First-principles data

HfTaSnSe6 (Cm), neutral Se vacancy (next to 2 Hf and 1 Ta), 27-atom cell; optB88-vdW; density of states within about 0.4 eV of the Fermi level 0.245 states/eV per atom
Mn2FeB2 (P4/mbm), (101) surface, 6.4 Å film; HSE06 (remark: doubtful); work function 4.2 eV
PtAlO4 (I4_1md, no. 109), neutral missing aluminum atom (VAl), pure-element reservoirs, 24-atom supercell; HSE06 (remark: doubtful: it includes the strain energy of another functional's geometry); defect formation energy 13.8 eV
Mg2LaPt (Cmcm, no. 63), indium substituting for magnesium (InMg), site fraction 1/12; HSE06; density of states within about 0.4 eV of the Fermi level 0.431 states/eV per atom
Zn2SiO4 (I-42d, no. 122), ruthenium substituting for zinc (RuZn), site fraction 1/16; r2SCAN; substitution energy 4.7 eV
ScZrN (P3m1, no. 156), phosphorus substituting for nitrogen (PN), site fraction 1/9; LDA (remark: doubtful: it includes the strain energy of another functional's geometry); substitution energy 2.5 eV
Al7P5As2 (R3m, no. 160), neutral missing aluminum atom (VAl) (site 5 of 7), periodic cell with 56 atoms; LDA (remark: doubtful: the moment doesn't fit the electron count, so bands are partly filled on this k-mesh); computed widest gap near the Fermi level 0.875 eV; computed gap between filled and empty levels 0.000 eV
hcp Sn (P63/mmc), (0001) surface, 10.6 Å film; PBEsol; work function 4.2 eV; vs observed: Sn (I41/amd): work function 4.38 eV (clean surface in vacuum)
Sr2HgP2 (Cmc2_1, no. 36), arsenic substituting for phosphorus (AsP) (8-fold site), site fraction 1/12; r2SCAN+SOC; computed widest gap near the Fermi level 0.682 eV; computed gap between filled and empty levels 0.682 eV
(110) CsBr2 surface (I4/mmm, no. 139), film thickness 6.9 Å; HSE06; computed band gap 3.3 eV
InGa3Al2As6 (P1, no. 1), silicon substituting for arsenic (SiAs) (site 6 of 6), site fraction 1/12; HSE06 (remark: doubtful: it includes the strain energy of another functional's geometry); substitution energy 2.3 eV
(100) Pb4CdS5 surface (Immm, no. 71), film thickness 6.1 Å; rev-vdW-DF2 (remark: doubtful: it includes the strain energy of another functional's geometry); surface energy 0.7 J/m2
NaAuO2 (Cmcm); HSE06; computed band gap 2.9 eV
CsPd2F5 (C2/c), neutral F vacancy (site 1 of 2), 32-atom cell; r2SCAN; density of states within about 0.4 eV of the Fermi level 0.264 states/eV per atom
ordered In0.4Ga0.6P (I-4m2, no. 119), neutral missing gallium atom (VGa) (site 2 of 2), pure-element reservoirs, 30-atom supercell; PET-OMat-S (machine-learned potential); defect formation energy 4.2 eV
Hf4Cr2CN5 (P-3m1, no. 164), neutral missing nitrogen atom (VN) (next to 6 Cr), periodic cell with 48 atoms; PBEsol (remark: doubtful); net spin moment of the cell 16.12 μB